{"formula": "orthorhombic GeSe", "case": "Au incorporated on the Ge sublattice", "xc": "HSE06", "remark": "spin-orbit coupling matters here, and is left out; may be too deep; less sure for a partly filled d or f shell; a charge may not be stable", "charge-state transition level (−/3−) referenced to the VBM [eV]": 1.26, "charge-state transition level (−/3−) under the CBM [eV]": 0.10}
{"formula": "zinc-blende InP", "case": "defect pair of C incorporated on the P sublattice and C incorporated on the P sublattice, charge +1, spin 1/2, about Cs symmetry, nucleus: In with 1 C at 2.35 Å, 2 P at 2.61 Å and 1 In at 3.08 Å, 3.75 Å from the atom with the most spin", "xc": "HSE06", "remark": "this charge is never the stable one; the isotropic part lacks core polarization", "A(¹¹⁵In) principal value (smallest in magnitude) [MHz]": 833, "principal ¹¹⁵In hyperfine coupling constant of intermediate magnitude [MHz]": 839, "¹¹⁵In hyperfine A-tensor eigenvalue with the largest absolute value [MHz]": 925}
{"formula": "P42/nmc-phase Hf0.75Zr0.25O2 whose cation sites are 6.25% Gd and whose O sites are 1.56% vacant, the vacancies compensating the dopant", "case": "zero stress, one Hf23Zr7Gd2O63 special quasirandom structure (SQS)", "xc": "r²SCAN+rVV10", "remark": "not checked against measurements", "polycrystalline bulk modulus in the Hill approximation [GPa]": 194, "shear modulus (Voigt–Reuss–Hill average) [GPa]": 62}
{"formula": "reaction MoBr4(g) + 4 SiH3Cl(g) → MoSi2(s) + SiBr4(g) + SiCl4(g) + 6 H2(g)", "xc": "optB88-vdW//rev-vdW-DF2", "remark": "this method missed its lab check, putting depositions too far uphill", "ΔE_rxn (electronic) [eV]": -3.41, "thermodynamic driving force as ΔG of reaction at 200 °C, each gas at 1 bar [eV]": -4.50, "thermodynamic driving force as ΔG of reaction at 300 °C, each gas at 1 bar [eV]": -4.69, "thermodynamic driving force as ΔG of reaction at 400 °C, each gas at 1 bar [eV]": -4.89}
{"formula": "the gas-phase ion-pair formation e⁻ + MgCp(NHtBu) → Mg(NHtBu)⁺ (rearranged) + Cp⁻ + e⁻", "xc": "r²SCAN-D4//ωB97X-D3(BJ)", "remark": "not checked against measurements", "thermochemical reaction threshold ΔE(0 K) [eV]": 8.39}
{"formula": "TiN(111)/t-HfO2(100)/TiN(111) capacitor (P42/nmc film, N-terminated electrodes) under short-circuit boundary conditions", "case": "8 cation planes, film clamped to the polar phase's lattice, pseudocubic indices, fourfold axis in-plane along the polar phase's long axis, rock-salt TiN strained to the film, abrupt single-domain model", "xc": "RPBE on r²SCAN+rVV10 geometries", "remark": "the same calculation in HSE06 missed its lab check; an electrode reconstructed", "electron barrier height averaged over both interfaces [eV]": 1.81, "EF − E_VBM (mean of both interfaces) [eV]": 2.90}
{"formula": "cleavage of the Ge–H bond in the GeH2(SiH3)–H cluster model of SiGe by NH2O⁻ in aqueous solution", "case": "explicit solvation by 3 further H2O, 1 mol dm⁻³ etchant, by an associative mechanism", "xc": "ωB97M-V/SMD//B3LYP-D4", "remark": "this method missed its lab check; the change with temperature is unreliable; ωB97M-V's barriers for Ge and SiGe are far above those from measured etch rates", "ΔG‡(80 °C, largest rise from reactants or any earlier minimum) [kJ/mol]": 132.2, "log₁₀(k_TST/s⁻¹) per bond (80 °C, [etchant] = 1 M)": -6.7}
{"formula": "the aqueous cleavage of the In-N bond of InF2(H2O)-NHIn(OH)2(H2O) (a cluster model of InN) by H2O2 (keeping its O-O bond)", "case": "3 further explicit waters, etchant at 1 mol/L, an alternative to the lowest path found, a path on which the metal first binds the new group", "xc": "LC-ωPBE-D3(BJ)/SMD//B3LYP-D4", "remark": "this method missed its lab check; the metal has fewer neighbors than in many solids, so may react far more easily than its film; the metal may hold too few waters; ωB97M-V's barriers on metals are below measured ones; forms with a further bridge, which can be much lower, were left out", "ΔG‡(25 °C, largest rise from reactants or any earlier minimum) [kJ/mol]": 73.6}
{"formula": "the gas-phase ligand exchange ScH2Br + SiH4 → ScH3 + SiH3Br", "xc": "CCSD(T)//ωB97X-D3(BJ)", "remark": "not checked against measurements", "heat of reaction ΔH at 298 K [kJ/mol]": 154.6}
{"formula": "clean aluminum (111) surface", "case": "ordered monolayer of the alkyne C20H38 (R-C≡CH → RCC* + ½ H2, R = octadecyl), coverage 4.15 molecules nm⁻², 2 per surface cell", "xc": "optB88-vdW on rev-vdW-DF2 geometries", "remark": "not checked against measurements; noisy by about 0.05 eV", "bare-substrate work function [eV]": 4.21}
{"formula": "α-Al2O3", "sg": "R-3c, #167", "case": "Mo incorporated on the Al sublattice, charge 0, spin 3/2, about C3 symmetry, nucleus: Al with 6 O at 1.84 to 1.97 Å, 2.84 Å from the atom with the most spin, mean of 3 alike", "xc": "HSE06", "remark": "the isotropic part lacks core polarization", "principal ²⁷Al hyperfine coupling of smallest magnitude [MHz]": 2.20, "principal ²⁷Al hyperfine coupling of second-largest magnitude [MHz]": 2.30, "largest-magnitude principal value of the ²⁷Al hyperfine tensor [MHz]": 4.39}
{"formula": "Si(110) surface with each topmost Si atom bonded to one H atom", "case": "etch step H2O2(g) → H2O (near the surface, with no covalent bond to it) + O (on the site's own Si and its neighbour Si), with the surface's Si-Si parted (the first reaction of H2O2 near the Si-Si back bond of (*Si)(*SiH)SiF2; once the site has reacted with 1 HF), 1.25 nm² surface cell", "xc": "rev-vdW-DF2//r²SCAN+rVV10", "remark": "not checked against measurements", "reactant adsorption energy (negative if bound) [eV]": -0.31, "reaction energy ΔEr (product relative to isolated reactants) [eV]": -5.22}